DFT results

Within PBE, an antimony atom occupying a tin lattice site (Sb_Sn) in IrSn2 (space group #225) (12.5% Sb) is found to have a density of states within about 0.4 eV of the Fermi energy of 0.325 states/eV per atom.
ordered Si0.5Sn0.5 (space group #156) was studied in LDA, where its density of states within about 0.4 eV of the Fermi energy equals 0.128 states/eV per atom.
A tungsten atom occupying a molybdenum lattice site (W_Mo) (site 2 of 2) in NbMo2TiN4 (space group #10) (12.5% W) was studied in r²SCAN, where its density of states within about 0.4 eV of the Fermi energy equals 0.326 states/eV per atom.
Within PBEsol, a neutral lithium-on-aluminum antisite (Li_Al) in LiAl (lithium aluminide) (space group #166) (under +2% of biaxial strain in the (111) plane, 32-atom cell) is found to have a density of states within about 0.4 eV of the Fermi energy of 0.174 states/eV per atom.